Calculated properties

rev-vdW-DF2 predicts that a neutral native tellurium interstitial (Te(i)) in trigonal Mo4STe7 (P3m1, #156) (36 atoms per supercell) (remark: doubtful) has a total spin moment ms of the cell of 0.108 μB and a highest spin moment of any atom of 0.039 μB. GGA-PBE predicts that a silicon-for-boron substitution (SiB) in a sheet of BP (1-in-16 replacement) (remark: doubtful) has a total spin moment ms of the cell of 1 μB. TPSS predicts that Bi substituting for Se in Mg2HgS2Se (P3m1) (1 in 4) (remark: doubtful: the moment doesn't fit the electron count, so bands are partly filled on this k-mesh) has a total spin moment ms of the cell of 0.556 μB and a highest spin moment of any atom of 0.177 μB. HSE06 predicts that a neutral Te vacancy (site 3 of 3) in WMoSTe3 (P3m1) (24-atom cell) (remark: doubtful) has a total spin moment ms of the cell of 0.500 μB and a highest spin moment of any atom of 0.222 μB. GGA-PBE predicts that a germanium-for-gallium substitution (GeGa) in trigonal AlGaIn2P4 (P3m1, #156) (1-in-4 replacement) (remark: doubtful: the moment doesn't fit the electron count, so bands are partly filled on this k-mesh) has a total spin moment ms of the cell of 0.560 μB and a highest spin moment of any atom of 0.071 μB. TPSS predicts that As substituting for S (site 2 of 3) in Cd8S7Se (Cmmm) (1 in 14) (remark: doubtful: the moment doesn't fit the electron count, so bands are partly filled on this k-mesh) has a total spin moment ms of the cell of 0.510 μB and a highest spin moment of any atom of 0.118 μB. mBJ predicts that a neutral gallium monovacancy (VGa) in rhombohedral Al3GaO6 (R3, #146) (40 atoms per supercell) has a total spin moment ms of the cell of 3 μB and a highest spin moment of any atom of 0.717 μB. vdW-DF-cx predicts that a neutral Mo-on-S antisite in 2H-MoS2 (P63/mmc) (24-atom cell) (remark: doubtful) has a total spin moment ms of the cell of 2 μB. r²SCAN predicts that a neutral copper antisite on the lithium site (CuLi) (site 2 of 2) in triclinic WMoCuLi2O8 (P1, #1) (26 atoms per supercell) has a total spin moment ms of the cell of 2 μB and a highest spin moment of any atom of 0.512 μB. GGA-PBE gives a neutral nitrogen monovacancy (VN) (next to 1 Al and 3 B) in trigonal AlBN2 (P3m1, #156) (36 atoms per supercell) a total spin moment ms of the cell of 1 μB and a highest spin moment of any atom of 0.262 μB. GGA-PBEsol gives a neutral Zn vacancy (site 4 of 5) in MgZn5S4Te2 (P3m1) (36-atom cell) (remark: doubtful: the moment doesn't fit the electron count, so bands are partly filled on this k-mesh) a total spin moment ms of the cell of 0.612 μB and a highest spin moment of any atom of 0.061 μB. GGA-PBEsol predicts that a neutral aluminum monovacancy (VAl) in rhombohedral AlScCTe (R3m, #160) (28 atoms per supercell) (remark: doubtful: the moment doesn't fit the electron count, so bands are partly filled on this k-mesh) has a total spin moment ms of the cell of 1.284 μB and a highest spin moment of any atom of 0.236 μB. GGA-PBE gives a neutral tellurium monovacancy (VTe) (next to 3 Bi, 2 Sb and 1 Sc) in a sheet of ScBi2SbSe2Te4 (20 atoms per supercell) (remark: doubtful) a total spin moment ms of the cell of 0.220 μB and a highest spin moment of any atom of 0.042 μB. GGA-PBE gives a chlorine-for-selenium substitution (ClSe) in monoclinic SnSiS2Se2 (C2, #5) (25% Cl-doped) a total spin moment ms of the cell of 1 μB and a highest spin moment of any atom of 0.333 μB. r²SCAN gives a fluorine-for-oxygen substitution (FO) (site 1 of 2) in tetragonal TaCs3O8 (I-42m, #121) (1-in-16 replacement) a total spin moment ms of the cell of 1 μB and a highest spin moment of any atom of 0.426 μB. GGA-PBE gives a neutral native arsenic interstitial (As(i)) in monoclinic Al3GaAs2SbP (Pm, #6) (32 atoms per supercell) (remark: doubtful) a total spin moment ms of the cell of 0.332 μB and a highest spin moment of any atom of 0.063 μB. PW91 gives a neutral titanium monovacancy (VTi) in O3-TiNaO2 (R-3m, #166) (28 atoms per supercell) (remark: doubtful) a total spin moment ms of the cell of 2.725 μB. GGA-PBE gives an indium-for-hafnium substitution (InHf) in hexagonal HfSiO4 (P6_3mc, #186) (16.7% In-doped) a total spin moment ms of the cell of 1 μB and a highest spin moment of any atom of 0.126 μB. r2SCAN+D3(BJ) predicts that a neutral yttrium monovacancy (VY) (site 1 of 2) in rhombohedral GaScY2N4 (R3m, #160) (32 atoms per supercell) (remark: doubtful: the moment doesn't fit the electron count, so bands are partly filled on this k-mesh) has a total spin moment ms of the cell of 2.462 μB and a highest spin moment of any atom of 0.271 μB. SCAN predicts that an antimony-for-titanium substitution (SbTi) (site 2 of 2) in monoclinic Ti2ZrHfO8 (Pm, #6) (1-in-4 replacement) has a total spin moment ms of the cell of 1 μB and a highest spin moment of any atom of 0.240 μB. GGA-PBE gives a neutral phosphorus monovacancy (VP) (4-fold site) in rhombohedral Cd4KP3 (R-3m, #166) (biaxial ε∥ = -3% on (0001), 32 atoms/cell) (remark: doubtful) a total spin moment ms of the cell of 0.294 μB and a highest spin moment of any atom of 0.017 μB. GGA-PBE predicts that Al substituting for Si in MgSiO3 (R32) (1 in 8) has a total spin moment ms of the cell of 0.998 μB and a highest spin moment of any atom of 0.111 μB. GGA-PBEsol predicts that a gallium-for-germanium substitution (GaGe) in monoclinic Na2GeO3 (Cm, #8) (1-in-6 replacement) has a total spin moment ms of the cell of 1 μB and a highest spin moment of any atom of 0.311 μB. r²SCAN predicts that a neutral cadmium monovacancy (VCd) (next to 1 Se and 3 Te) in rhombohedral Cd2SeTe (R3m, #160) (28 atoms per supercell) (remark: doubtful: the moment doesn't fit the electron count, so bands are partly filled on this k-mesh) has a total spin moment ms of the cell of 0.748 μB and a highest spin moment of any atom of 0.117 μB.